r2SCAN+rVV10 gives lanthanum- and yttrium-doped Pca2_1 Hf0.5Zr0.5O2 with the two dopants on 3.12% and 3.12% of the cation sites respectively and 1.56% of the O sites vacant for charge compensation (stress-free, Hf15Zr15LaYO63 SQS supercell, one configuration) (remark: not checked against measurements) a direction-averaged optical permittivity of 4.85. GGA-PBEsol gives yttrium- and gallium-doped Pca2_1 Hf0.5Zr0.5O2 with the two dopants on 6.25% and 6.25% of the cation sites respectively and 3.12% of the O sites vacant for charge compensation (stress-free, Hf14Zr14Y2Ga2O62 SQS supercell, one configuration) (remark: not checked against measurements) a direction-averaged optical permittivity of 5.16. GGA-PBEsol predicts that the tetragonal polymorph of HfO2 (P42/nmc) (film constrained in plane to the (101) net of the polar phase, biaxially strained by -2%, in its own energetically favored orientation) (remark: not checked against measurements) has a direction-averaged optical permittivity of 5.18. DFT-LDA predicts that HfO2 in the tetragonal P42/nmc phase with 9.38% yttrium and 9.38% phosphorus substitution on the cation sublattice (stress-free, Hf26Y3P3O64 SQS supercell, one configuration) (remark: not checked against measurements; the tetragonal cell is distorted, and is tetragonal only on average; the cell is held, and may deform if free) has a direction-averaged optical permittivity of 4.88. GGA-PBEsol predicts that the tetragonal polymorph of ZrO2 (P42/nmc) (film constrained in plane to the (101) net of the polar phase, biaxially strained by -2%, in its own energetically favored orientation) (remark: not checked against measurements) has a direction-averaged optical permittivity of 5.58. r²SCAN predicts that La,Ti-codoped t-ZrO2 (P42/nmc) with 6.25% La and 3.12% Ti on the cation sublattice and 1.56% of O sites vacant for charge compensation (stress-free, Zr29La2TiO63 SQS supercell, one configuration) (remark: not checked against measurements; the tetragonal cell is distorted, and is tetragonal only on average) has a direction-averaged optical permittivity of 5.05. DFT-LDA predicts that undoped tetragonal ZrO2 (P42/nmc) with charge-uncompensated vacancies on 6.25% of O sites (relaxed lattice, Zr32O60 simulation cell) (remark: not checked against measurements; the gap is narrow, which makes responses unsure) has a direction-averaged optical permittivity of 7.34. DFT-LDA gives the polar Pca2₁ phase of Hf0.5Zr0.5O2 with 12.5 cat.% Sc and compensating vacancies on 3.12% of O sites (stress-free, Hf14Zr14Sc4O62 SQS supercell, one configuration) (remark: not checked against measurements; the polar phase is strongly distorted) a direction-averaged optical permittivity of 5.24. r²SCAN predicts that La,Ga-codoped t-ZrO2 (P42/nmc) with 3.12% La and 3.12% Ga on the cation sublattice and 1.56% of O sites vacant for charge compensation (stress-free, Zr30LaGaO63 SQS supercell, one configuration) (remark: not checked against measurements) has a direction-averaged optical permittivity of 5.00. HSE gives monoclinic P21/c ZrO2 with 6.25% cation-site La doping and 1.56% of O sites vacant for charge compensation (stress-free, Zr30La2O63 SQS supercell, one configuration) (remark: not checked against measurements) a direction-averaged optical permittivity of 4.48. r²SCAN predicts that t-phase HfO2 (P42/nmc) with 6.25% Al (cation-site basis) and 1.56% compensating O vacancies (O-site basis) (epitaxially strained to the (001) plane of the polar phase at -1% biaxial strain, in its own lowest-energy orientation, single Hf30Al2O63 SQS) (remark: not checked against measurements; the tetragonal cell is distorted, and is tetragonal only on average) has a direction-averaged optical permittivity of 4.60. HSE gives monoclinic P21/c ZrO2 with 9.38% cation-site Ba doping and 4.69% of O sites vacant for charge compensation (stress-free, Zr29Ba3O61 SQS supercell, one configuration) (remark: not checked against measurements) a direction-averaged optical permittivity of 4.40. HSE gives monoclinic P21/c Hf0.5Zr0.5O2 with 6.25% cation-site Sb doping and 1.56% of O sites vacant for charge compensation (stress-free, Hf15Zr15Sb2O63 SQS supercell, one configuration) (remark: not checked against measurements) a direction-averaged optical permittivity of 4.48. r²SCAN predicts that tetragonal (P42/nmc) Hf0.25Zr0.75O2 with uncompensated vacancies on 4.69% of the O sites (stress-free, one quasi-random Zr24Hf8O61 cell) (remark: not checked against measurements) has a direction-averaged optical permittivity of 5.74. r²SCAN predicts that polar orthorhombic (Pca21) ZrO2 with S on 3.12% of the anion sites (stress-free, Zr32O62S2 cell) (remark: not checked against measurements) has a direction-averaged optical permittivity of 5.27. DFT-LDA gives tetragonal (P42/nmc) Hf0.5Zr0.5O2 with La on 3.12% of the cation sites and F on 1.56% of the anion sites (stress-free, one quasi-random Zr16Hf15LaO63F cell) (remark: not checked against measurements) a direction-averaged optical permittivity of 5.36. r2SCAN+rVV10 gives monoclinic (P21/c) Hf0.5Zr0.5O2 where Y occupies 3.12% of the cation sites and H occupies 1.56% of the anion sites (stress-free, Zr16Hf15YO63H SQS supercell, one configuration) (remark: not checked against measurements) a direction-averaged optical permittivity of 4.72. DFT-LDA predicts that HfO2 in the tetragonal P42/nmc phase with 6.25% indium and 6.25% tantalum substitution on the cation sublattice (stress-free, Hf28In2Ta2O64 SQS supercell, one configuration) (remark: not checked against measurements; the tetragonal cell is distorted, and is tetragonal only on average) has a direction-averaged optical permittivity of 5.23. r2SCAN+rVV10 predicts that tetragonal (P42/nmc) Hf0.5Zr0.5O2 with Ge on 6.25% of the cation sites (clamped to the polar phase's (111) plane at -3% biaxial strain, in its own lowest orientation, one quasi-random Hf15Zr15Ge2O64 cell) (remark: not checked against measurements; the tetragonal cell is distorted, and is tetragonal only on average) has a direction-averaged optical permittivity of 4.80. HSE gives monoclinic (P21/c) Hf0.5Zr0.5O2 with Gd on 3.12% of the cation sites and Ta on 3.12% of the cation sites (stress-free, one quasi-random Hf15Zr15GdTaO64 cell) (remark: not checked against measurements) a direction-averaged optical permittivity of 4.40. HSE predicts that monoclinic (P21/c) Hf0.5Zr0.5O2 with W on 12.5% of the cation sites and compensating vacancies on 6.25% of the cation sites (stress-free, one quasi-random Zr14Hf12W4O64 cell) (remark: not checked against measurements) has a direction-averaged optical permittivity of 4.45. r²SCAN predicts that monoclinic (P21/c) Hf0.5Zr0.5O2 with Cd on 9.38% of the cation sites and compensating vacancies on 4.69% of the O sites (stress-free, one quasi-random Zr15Hf14Cd3O61 cell) (remark: not checked against measurements) has a direction-averaged optical permittivity of 4.61. r2SCAN+rVV10 predicts that monoclinic (P21/c) ZrO2 with Gd on 6.25% of the cation sites, Ce on 3.12% of the cation sites and compensating vacancies on 1.56% of the O sites (stress-free, one quasi-random Zr29Gd2CeO63 cell) (remark: not checked against measurements) has a direction-averaged optical permittivity of 4.90. HSE predicts that tetragonal P42/nmc ZrO2 co-doped with Ga on 3.12% of cation sites and F on 1.56% of anion sites (stress-free, Zr31GaO63F SQS supercell, one configuration) (remark: not checked against measurements) has a direction-averaged optical permittivity of 4.67. r2SCAN+rVV10 predicts that tetragonal (P42/nmc) Hf0.5Zr0.5O2 (clamped to the polar phase's (011) plane at -3% biaxial strain, in its own lowest orientation, one quasi-random Hf16Zr16O64 cell) (remark: not checked against measurements; the tetragonal cell is distorted, and is tetragonal only on average) has a direction-averaged optical permittivity of 4.68. DFT-LDA predicts that polar orthorhombic (Pca21) Hf0.5Zr0.5O2 with Sn on 18.8% of the cation sites (stress-free, one quasi-random Hf13Zr13Sn6O64 cell) (remark: not checked against measurements) has a direction-averaged optical permittivity of 5.29. r²SCAN gives t-phase ZrO2 (P42/nmc) with 6.25% Nd (cation-site basis) and 1.56% compensating O vacancies (O-site basis) (epitaxially strained to the (001) plane of the polar phase at +2% biaxial strain, in its own lowest-energy orientation, single Zr30Nd2O63 SQS) (remark: not checked against measurements; the tetragonal cell is distorted, and is tetragonal only on average) a direction-averaged optical permittivity of 4.84. r²SCAN predicts that polar orthorhombic (Pca21) ZrO2 with Si on 6.25% of the cation sites (stress-free, Zr30Si2O64 SQS supercell, one configuration) (remark: not checked against measurements; the polar phase is strongly distorted) has a direction-averaged optical permittivity of 4.89. r2SCAN+rVV10 predicts that t-phase HfO2 (P42/nmc) with 12.5% Al (cation-site basis) and 3.12% compensating O vacancies (O-site basis) (epitaxially strained to the (001) plane of the polar phase at 0% biaxial strain, in its own lowest-energy orientation, single Hf28Al4O62 SQS) (remark: not checked against measurements; the tetragonal cell is distorted, and is tetragonal only on average) has a direction-averaged optical permittivity of 4.47. r2SCAN+rVV10 predicts that monoclinic P21/c Hf0.5Zr0.5O2 with 3.12% cation-site Ba doping and 1.56% of O sites vacant for charge compensation (stress-free, Zr16Hf15BaO63 SQS supercell, one configuration) (remark: not checked against measurements) has a direction-averaged optical permittivity of 4.73. r2SCAN+rVV10 gives t-phase HfO2 (P42/nmc) with 6.25% Sc (cation-site basis) and 1.56% compensating O vacancies (O-site basis) (epitaxially strained to the (111) plane of the polar phase at +3% biaxial strain, in its own lowest-energy orientation, single Hf30Sc2O63 SQS) (remark: not checked against measurements; the tetragonal cell is distorted, and is tetragonal only on average) a direction-averaged optical permittivity of 4.64. r2SCAN+rVV10 gives Ge-doped tetragonal Hf0.5Zr0.5O2 (P42/nmc) with 6.25% of the cation sites substituted (stress-free, Hf15Zr15Ge2O64 SQS supercell, one configuration) (remark: not checked against measurements; the cell is held, and may deform if free) a direction-averaged optical permittivity of 4.87.